Simulation summary

When Cd₂ZnSeTe₂ [P3m1] ((0001) plane strained biaxially by +0.75%) is calculated with PET-OMAD-S (machine-learned potential), the energy relative to the unstrained structure is 0.845 meV atom⁻¹ and the average in-plane stress (tensile positive) is 0.597 GPa.
We ran PET-OMat-S (machine-learned potential) on η2-AlCu [C2/m] (+1.6% biaxial strain in the (100) plane) and found that its energy relative to the unstrained structure is 4.630 meV atom⁻¹ and its average in-plane stress (tensile positive) is 3.251 GPa.
When Pb6S5Se [C2/m] (+3% biaxial strain in the (100) plane, other dimensions held) is calculated with PET-OMat-S (machine-learned potential), the energy relative to the unstrained structure is 16.96 meV atom⁻¹ and the average in-plane stress (tensile positive) is 3.089 GPa.
We ran PET-OMat-S (machine-learned potential) on Hf₂TaNbC₄ [C2/m] ((001) plane strained biaxially by -1%) and found that its energy relative to the unstrained structure is 4.442 meV atom⁻¹ and its average in-plane stress (tensile positive) is -6.090 GPa.
We ran PET-OMAD-S (machine-learned potential) on cubic calcium fluoride (+1.5% [110] uniaxial strain, lateral dimensions fixed) and found that its energy relative to the unstrained structure is 1.289 meV atom⁻¹ and its uniaxial stress (tension positive) is 2.043 GPa.
When CoNiSi₄ [P4/nmm] (+5.4% [001]/[100] shear strain) is calculated with PET-OMat-S (machine-learned potential), the energy relative to the unstrained structure is 7.506 meV atom⁻¹ and the shear stress τ is 3.524 GPa.
When Cs₄HFBr₂ [Cmmm] ((010) plane strained biaxially by -1.2%) is calculated with CHGNet 0.3.0+D3(BJ) (machine-learned potential), the energy relative to the unstrained structure is 0.850 meV atom⁻¹ and the average in-plane stress (tensile positive) is -0.348 GPa.
We ran PET-OMat-S (machine-learned potential) on β-TaNO ((010) plane strained biaxially by -0.8%) and found that its energy relative to the unstrained structure is 1.944 meV atom⁻¹ and its average in-plane stress (tensile positive) is -3.558 GPa.